According to hybrid DFT (HSE06), SmB₂C₂ (P4/mbm, tetragonal) has a density of states within about 0.2 eV of the Fermi energy of 0.343 states/eV per atom, a spin polarization near the Fermi level of 80.10 % and a largest atomic spin magnetic moment of 5.417 μB. At the DFT (PBEsol) level, the (11-20) surface of UCu2As2 (P-3m1) (6.0 Å film) shows a density of states within about 0.2 eV of the Fermi energy of 1.129 states/eV per atom, a spin polarization near the Fermi level of 97.35 % and a largest atomic spin magnetic moment of 2.102 μB. According to vdW-DF-cx, a (0001) film of Au3Cu (about 12 Å thick ({0001} on the underlying hexagonal axes), with Ag for the outermost Au) (remark: doubtful) has a density of states within about 0.2 eV of the Fermi energy of 0.505 states/eV per atom. According to hybrid DFT (HSE06), a thin film exposing the (110) face of MgRuGa (about 14 Å thick, with In for the outermost Ga) has a density of states within about 0.2 eV of the Fermi energy of 0.362 states/eV per atom.